SnGeOF2 (space group C2/m, #12) was studied in r2SCAN+rVV10 (remark: without LO-TO splitting), where its highest phonon wavenumber at q = 0 (without LO–TO splitting) equals 673 cm⁻¹.

Y2SiO5 (space group Pnma, #62) was studied in r²SCAN, where its Δa/a (%) per 1% ΔV/V equals 0.38, its axial strain εb (%) at a volume strain of 1% equals 0.27 and its percent c-axis strain at 1% volumetric strain equals 0.35.

Hole carriers in beta-LaS2 was studied in r2SCAN + spin-orbit coupling (remark: The undoped crystal's own electrons and holes change the coefficient by 10 μV/K or more up to 10¹⁸ per cm³ at 900 K, and the second set's often at heavier doping and lower temperature too. Those values hang on the gap, and on giving electrons and holes the same relaxation time. r2SCAN usually makes a gap too narrow. HSE06 gives these bands a gap of 1.30 eV), where its maximum power factor divided by relaxation time at 300 K equals 14 ×10¹⁰ W/(m K² s), its maximum power factor divided by relaxation time at 600 K equals 30 ×10¹⁰ W/(m K² s) and its maximum power factor divided by relaxation time at 900 K equals 41 ×10¹⁰ W/(m K² s).

Within r²SCAN, monoclinic CaGe2O5 (temperature: 300 K) is found to have a median mean free path Λ of thermal energy carriers of 26 nm, a median group velocity of heat-carrying phonons of 3.9 km/s and a κ-weighted median phonon relaxation time of 5.6 ps.

Within HSE06 + spin-orbit coupling, electrons in Lu3AlO6 (space group R-3) is found to have a thermoelectric power at 600 K and a carrier density of 1e+18 cm⁻³ of -466 μV K⁻¹, a thermoelectric power at 600 K and a carrier density of 1e+19 cm⁻³ of -271 μV K⁻¹ and a thermoelectric power at 600 K and a carrier density of 1e+20 cm⁻³ of -107 μV K⁻¹.

Within HSE, B8O (space group Cm, #8) is found to have an optical dielectric constant of 6.07, an index of refraction (n) of 2.46, a birefringence of 0.026, a below-bandgap Fresnel reflectance of 0.179 and an electronic polarizability volume of 9.94 Å³ per formula unit.

Within r²SCAN, Ti3GeO8 (space group C222, #21) (temperature: 300 K) is found to have a lattice thermal conductivity κL of 12 W/mK, a lattice contribution to thermal conductivity in the isotopically pure limit of 12 W/mK, a lattice contribution to the thermal conductivity with 100 nm grains of 7.6 W/mK, a lattice thermal diffusivity (D_lat) of 4.3 mm²/s, a heat capacity at constant volume (Cv) of 2.69 MJ/(m³ K) and a heat-capacity-weighted relative anharmonic linewidth (% of phonon frequency) of 2.6.

wurtzite CdS was studied in r2SCAN + spin-orbit coupling, where its thermoelectric power of the undoped crystal at 900 K with density-of-states scattering equals -910 μV K⁻¹.